compound & case & functional & remark & lower bound of log10 of the oxidized-Cu-to-SiO2 uptake-rate ratio at 250 °C & upper estimate of the log10 relative uptake rate, surface-oxidized Cu versus SiO2, at 250 °C \\
\hline
Cu2O(100) representing native copper oxide (bridging OH density 5.6 nm⁻²) versus a-SiO2 (OH density 4.1 nm⁻²) & initial uptake of HfCl4 after the inhibitor (dimethylamino)trimethylsilane (100 Pa; a layer with a one-molecule gap in each cell wherever it stays), precursor pressure of 10 Pa & transition-state theory on rev-vdW-DF2//r2SCAN+rVV10 (no better than guessing on published processes) & this method missed its lab check on sticking probabilities; first steps on ideal surfaces, not a film's selectivity; one patch of a glass that a learned potential made; the limits are for a further step that takes 1 s or no time; the slab has a lower form; this approach missed its lab check on selectivity; uptake on SiO2 may be too high & 1.1 & 3.4 \\